Computed values

Compound & Space group & System & Functional & Remark & Result \\
\hline
Fm-3m LiCl(100) on Fm-3m Cs2PtCl6(100) & - & - & r²SCAN+rVV10 & - & interface separation energy 0.153 J/m2; d_min (film–substrate) 2.61 Å; interface dipole 0.542 eV \\
cubic Pd(100) on orthorhombic AlGaN2(010) [wurtzite (10-10)] & - & - & r²SCAN+rVV10 & this method failed a lab check: work of separation & interface separation energy 2.78 J/m2 \\
Hf3O8Pd & No. 3 & - & r2SCAN meta-GGA & - & ρ 9.00 g/cm3; energy relative to the most stable decomposition products 72 meV/atom; cohesion energy 6.72 eV atom⁻¹ \\
cubic Ar(110)/tetragonal PdS(101) heterojunction & - & - & r²SCAN+rVV10 with HSE06 band edges & - & ΔEv (film relative to the substrate) -5.16 eV; ΔEc (film relative to the substrate) 4.37 eV \\
orthorhombic PtGe2(110) on cubic TiPtGe(110) & - & - & r²SCAN+rVV10 & this method failed a lab check: work of separation & interface separation energy 2.32 J/m2 \\
Au3Ba electrode on SiO2 & - & - & r2SCAN meta-GGA & a learned potential made the glass & effective work function 3.02 eV; separated-electrode WF 1.96 eV; rigid work of separation 1.03 J/m2 \\
Pm-3m LaB6(111) on P-3m1 La2O3(0001), fit 2 & - & - & r²SCAN+rVV10 with HSE06 band edges & this method failed a lab check: a barrier's change between two metals on one substrate & n-SBH 1.74 eV; p-SBH 3.54 eV \\
cubic Al(110) on orthorhombic YScO3(001) & - & - & r²SCAN+rVV10 & this method failed a lab check: work of separation & interface separation energy 1.82 J/m2 \\
hexagonal Ti2AlN(0001) on 4H SiC(10-10) & - & - & r²SCAN+rVV10 & - & d_min (film–substrate) 2.09 Å; interface dipole 0.253 eV \\
Fm-3m SrF2(111) on P-3m1 La2O3(0001) & - & - & r²SCAN+rVV10 & - & interface separation energy 1.24 J/m2; d_min (film–substrate) 2.48 Å; interface dipole 0.294 eV \\
hexagonal LaCu2(10-11)/hexagonal ZnO(10-10) & - & - & r²SCAN+rVV10 with HSE06 band edges & this method failed a lab check: a barrier's change between two metals on one substrate & n-SBH -0.0822 eV; p-SBH 2.60 eV \\
PZr3 & No. 63 & (011) slab & r2SCAN meta-GGA & - & γ_surf 1.89 J/m2 \\
hexagonal Ni3N(0001)/cubic AlSb(111)B, coincidence cell 2 & - & - & r²SCAN+rVV10 with HSE06 band edges & this method failed a lab check: a barrier's change between two metals on one substrate & n-SBH 1.00 eV; p-SBH 0.551 eV \\
TeZr & No. 109 & - & r²SCAN with spin-orbit coupling & - & k-space separation of the Weyl nodes closest to the Fermi level (r2SCAN) 0.00 Å⁻¹ \\
cubic MgO(100) on hexagonal LaSeF(10-10) & - & - & r²SCAN+rVV10 & - & interface separation energy 0.533 J/m2; d_min (film–substrate) 1.97 Å; interface dipole -0.497 eV \\
hexagonal Hf(0001)/cubic Na2O(111) & - & - & r²SCAN+rVV10 with HSE06 band edges & this method failed a lab check: a barrier's change between two metals on one substrate & n-SBH 2.24 eV; p-SBH 1.36 eV \\